Computed values

fcc Pt, neutral Pt vacancy, 27-atom supercell, elemental reference states | PET-OMat-S (machine-learned potential) | ΔE_f: 0.76 eV; vs experiment: Pt (fcc, Fm-3m): vacancy formation energy 1.49 eV (monovacancy, from analysis of self-diffusion data)
Sc3Al2N5 (R-3m), neutral Al-site vacancy, 40-atom supercell, elemental reference states | PET-OMat-S (machine-learned potential) | ΔE_f: 7.53 eV
Y2Sc2AlN5 (R-3m), neutral N-site vacancy (next to 6 Sc), 30-atom supercell, elemental reference states | PET-OMat-S+D3(BJ) (machine-learned potential) | ΔE_f: 3.81 eV
FeAs2 (Pnnm), neutral Ar interstitial defect, iron-rich, 24 atoms/cell | PET-OMat-S (machine-learned potential) | ΔE_f: 7.78 eV
Al3InN4 (Pm-3m), neutral O interstitial defect, 32-atom supercell, elemental reference states | revTPSS (remark: doubtful: it includes the strain energy of another functional's geometry) | ΔE_f: 0.30 eV
In5P4Sb (Cm), neutral Sb-on-In antisite (site 5 of 5), 30-atom cell, from the pure elements | PBE | ΔE_f: 1.82 eV
RbThCuS3 (Cmcm), neutral H interstitial, 36-atom cell, from the pure elements | r²SCAN | ΔE_f: 1.93 eV
LiHg (R-3m), neutral Hg-site vacancy, lithium-rich, 32 atoms/cell | MACE-MPA-0 (machine-learned potential) (remark: doubtful: it relaxed to a cell whose proportions differ from the given one's by over 8%) | ΔE_f: 0.14 eV
CuZn2InSe4 (I-42m), neutral Se-site vacancy, 32-atom supercell, elemental reference states | PET-OMat-S (machine-learned potential) | ΔE_f: 2.40 eV
Zn4S3Se (P3m1), neutral S-on-Se antisite, 32-atom cell, from the pure elements | PBE | ΔE_f: -0.29 eV
YSc5N6 (P-3m1), neutral N-site vacancy (site 3 of 3), 36-atom supercell, elemental reference states | PBEsol | ΔE_f: 3.22 eV
GaAlNP (P3m1), neutral P vacancy, 36-atom cell, from the pure elements | PBEsol | ΔE_f: 1.53 eV
CaCu5 (P6/mmm), neutral Cu self-interstitial, copper-rich, 36 atoms/cell | PET-MAD-S 1.6 (machine-learned potential) | ΔE_f: 1.27 eV
CdHgZn2S4 (P3m1), neutral Hg vacancy, 32-atom cell, from the pure elements | PBE | ΔE_f: 2.65 eV
CoAl (P2_13), neutral Co on the Al site, aluminum-rich, 32 atoms/cell | MACE-MPA-0 (machine-learned potential) | ΔE_f: 2.45 eV
Cs2Rb (Fmmm), neutral Cs vacancy, 27-atom cell, Rb-rich | revPBE+D3(BJ) (remark: doubtful: it includes the strain energy of another functional's geometry) | ΔE_f: 0.35 eV
Sc2InAl2N5 (Cm), neutral N-site vacancy (next to 2 Al, 2 In and 2 Sc), 30-atom supercell, elemental reference states | r²SCAN (remark: doubtful: it includes the strain energy of another functional's geometry) | ΔE_f: 3.38 eV
Ga4PAs3 (Amm2), neutral P on the Ga site (next to 4 As), -1.5% biaxial (001) strain, 48-atom supercell, elemental reference states | PBEsol+D3(BJ) (remark: doubtful: it includes the strain energy of another functional's geometry) | ΔE_f: 2.46 eV
CaZrO3 (P3m1), neutral O self-interstitial, biaxially strained by +2% in the (0001) plane (ordered-cell indices), supercell of 30 atoms, chemical potentials of the pure elements | LDA | ΔE_f: -0.22 eV
TaNbN (P3m1), neutral H interstitial, 27-atom cell, from the pure elements | LDA (remark: doubtful: it includes the strain energy of another functional's geometry) | ΔE_f: -0.20 eV
TaNbP2 (Imm2), neutral Ta on the Nb site, 36-atom supercell, elemental reference states | rev-vdW-DF2 (remark: doubtful: it includes the strain energy of another functional's geometry) | ΔE_f: 0.08 eV
CsSeO4 (I4_1/amd), neutral Se-site vacancy, 24-atom supercell, elemental reference states | PBEsol (remark: doubtful) | ΔE_f: 0.26 eV
Ir4In5Ga3 (P-43m), neutral Ga-on-In antisite (site 3 of 3), 48-atom cell, from the pure elements | PBEsol | ΔE_f: -0.67 eV
W2SSe3 (P3m1), neutral Se-on-W antisite (next to 6 Se), 24-atom cell, from the pure elements | PBE (remark: doubtful: it includes the strain energy of another functional's geometry) | ΔE_f: 5.38 eV